Computed values

PBEsol on HSE06 geometries predicts that the F_O defect in ferroelectric orthorhombic hafnia (charge 0, spin 1/2, on the O site with 3 Hf at a mean 2.10 Å, about C1 symmetry, nucleus: Hf with 7 O at 2.07 to 2.19 Å, 3.3 Å from the atom with the most spin) (remark: hardly checked against measurements for such a metal; this charge is never the stable one; the electron may be partly the host's own; the orbital term is left out, and may be large; the isotropic part lacks core polarization) has an isotropic component of the ¹⁷⁷Hf hyperfine tensor of -7.05 MHz and a dipolar ¹⁷⁷Hf hyperfine coupling constant T (A∥ = a_iso + 2T) of 2.71 MHz.